Within r²SCAN, PbLuH [P-6m2, no. 187] is found to have a theoretical band gap with SOC of 0.00 eV.

YScAgAu [F-43m] was studied in r²SCAN, where its theoretical band gap with SOC equals 0.00 eV.

Within r²SCAN, Sn2Ta [I4/mcm, no. 140] is found to have a theoretical band gap with SOC of 0.00 eV.

AcPbO [P4/nmm, no. 129] was studied in HSE06, where its theoretical band gap with SOC equals 0.00 eV.

HfNbSi [Pnma] was studied in r²SCAN, where its theoretical band gap with SOC equals 0.00 eV.

Within r²SCAN, TlAu3Rb2 [Pmma, no. 51] is found to have a theoretical band gap with SOC of 0.00 eV.

TaBaS3 [P6_3/mmc, no. 194] was studied in HSE06, where its theoretical band gap with SOC equals 0.00 eV.

Within r²SCAN, Y6SbAs3P2 [C2/m] is found to have a theoretical band gap with SOC of 0.00 eV.

Within r²SCAN, Ga8ZnPt6 [R-3, no. 148] is found to have a theoretical band gap with SOC of 0.00 eV.

Within r²SCAN, WVTa2 [Fm-3m, no. 225] is found to have a theoretical band gap with SOC of 0.00 eV.

Mg4Pd2PtAg [R-3m] was studied in r²SCAN, where its theoretical band gap with SOC equals 0.00 eV.

AlAuMn [P6_3/mmc, no. 194] was studied in r²SCAN, where its theoretical band gap with SOC equals 0.00 eV.

GdOs2CP [Cmcm] was studied in r²SCAN, where its theoretical band gap with SOC equals 0.00 eV.

Within HSE06, InZn3Sb3 [R-3, no. 148] is found to have a theoretical band gap with SOC of 0.00 eV.

Ba3SrZn2W2O12 [R3m] was studied in HSE06, where its theoretical band gap with SOC equals 4.44 eV.

Within HSE06, SnAs2Po4 [R-3m] is found to have a theoretical band gap with SOC of 0.00 eV.